Calculated properties

Task: estimate the LDA result for Y-doped m-ZrO2 (P21/c), 6.25 cat% Y, with 1.56% compensating O vacancies (clamped to the polar phase's (001) plane at -2% biaxial strain, in its own lowest orientation, one quasi-random Zr30Y2O63 cell) (remark: not checked against measurements).
Answer: direction-averaged clamped-strain static permittivity 18.2, static ε^S33 in the film frame, long axis along the normal and twofold axis in the plane 15.7, average ion-clamped dielectric constant ε∞ 5.23, smallest eigenvalue of the static εr tensor at zero strain change 15.6, intermediate principal component of the static permittivity tensor (clamped) 18.9 and ε_max^S (static, largest principal value) 20.1

Q: What does optB88-vdW//r2SCAN+rVV10 give for the reaction O-H* + MoOCl4 → O-MoOCl3* + HCl at a full inhibitor layer of ethanol (bound by EtOH + OH* → C2H5O* + H2O; 5.4 per nm²), less one molecule per cell, on amorphous Al2O3 with 7.2 OH per nm² (1.11 nm² cell) (remark: not checked against measurements; one patch of a glass that a learned potential made; the slab has a lower form)?
A: The reaction energy with the products still adsorbed, referenced to the separated reactants is 0.20 eV and the net reaction energy with reactants and products at infinite separation is -0.33 eV.

Q: What does HSE06 on r2SCAN geometries give for a Zn atom (neighbours O at 1.92, 1.97, 1.97 and 2.09 Å; nearest metal Zn at 2.89 Å; 2.38 Å from the defect) at interstitial H (charge 0; as H on metal; nearest metals Zn at 1.8 Å, Zn at 1.8 Å, Zn at 2.4 Å, Zn at 3.0 Å and Zn at 3.1 Å) in amorphous In-Zn-O with In:Zn = 1:3 (remark: a learned potential made the glass; the structure isn't a minimum in HSE06; this form is never the stable one in HSE06)?
A: The s-like net spin within the atom's PAW radius is -0.003 electrons, the p-projected spin density integrated over the atomic PAW sphere is -0.004 electrons and the on-site d spin population (PAW sphere) is 0.002 electrons.

Q: What does r2SCAN give for vacancy-assisted diffusion of substitutional silicon on nitrogen sites in TiAlN2 [I4_1/amd] (an ordered alloy) (remark: this method missed its lab check; diffusion in real samples may be far faster)?
A: The activation energy of diffusion with equilibrium vacancies, referenced to N2 is 6.86 eV.

Q: What does r2SCAN give for O interstitial at the asymmetric Σ23 (5 -14 3)/(-5 -13 6) grain boundary in bcc Mo (40.5° misorientation) (site ranked 8 of 86 from the most stable by a learned potential, 0.66 solute atoms per nm²) (remark: not checked against measurements)?
A: The energy change on moving the solute from its most stable site in bulk Mo to this site (negative if bound) is -2.15 eV.

Q: What does PBEsol (partly with r2SCAN force constants) + T-matrix and Boltzmann transport give for substitutional calcium on the aluminum site in wurtzite aluminium nitride (charge -1, no free-carrier scattering, 1e20 defects/cm³, averaged over directions) (remark: the same calculation in r2SCAN missed its lab check on dopants that give free carriers)?
A: The phonon thermal conductivity at 300 K with the defect's mass mismatch but unchanged force constants is 270 W m⁻¹ K⁻¹.

Q: What does r2SCAN + SOC give for NiPdP [P-62m] (r2SCAN structure)?
A: The average Fermi velocity is 3.91 ×10⁵ m/s.

Task: estimate the ωB97M-V/C-PCM//B3LYP-D4 result for Si-Br cleavage by OH⁻(aq) in SiH3-Br (3 further explicit waters, etchant at 1 mol/L, direct path with no adduct) (remark: this method missed its lab check).
Answer: Gibbs free energy of the reactant complex relative to the separated reactants at 25 °C 33.0 kJ mol⁻¹ and G_rel of the product complex (25 °C, reference: infinitely separated reactants) -122.9 kJ mol⁻¹

Q: What does r2SCAN on r2SCAN+rVV10 geometries give for an unsupported ultrathin film of rutile-phase SnO2 (P42/mnm) consisting of 6 cation planes parallel to (101) (with 1 × (O replaced by NH) on each face per 27 Å² cell) (remark: not checked against measurements; sensitive to the arrangement of H)?
A: The absolute difference in E_vac between the top and bottom surfaces is 0.00 eV.

Task: estimate the LC-ωPBE-D3(BJ)/SMD//B3LYP-D4 result for the hydrolysis of the Si–C bond of Si(OSiH3)(OH)2-CH3 (a low-k organosilicate cluster model) in aqueous solution (3 further explicit waters, in pure water, a second alternative to the lowest path found, dissociative path) (remark: this method missed its lab check; rough, as a constrained structure stands in for a saddle).
Answer: free energy of activation ΔG_act (25 °C, max. rise from reactants or any prior minimum) 207.8 kJ mol⁻¹

Task: estimate the r2SCAN+rVV10 result for HfI4 adsorbed on a full inhibitor layer of ethanol (bound by EtOH → C2H5O* + ½ H2; 6.7 per nm²) on bare W(110) (1.48 nm² cell) (remark: not checked against measurements).
Answer: adsorption energy of the intact molecule, negative when bound -0.61 eV

Task: estimate the HSE06 result for interstitial hydrogen near the SiO2/Si(110) heterointerface (5.2 Å into the amorphous SiO2 from interface 2, bonded to 1 O at charge +1, bonded to 1 Si at charge -1) (remark: one site in one model; a lower state of another sort isn't counted; this method missed its lab check).
Answer: effective Hubbard correlation energy U of the defect at charge 0 -1.05 eV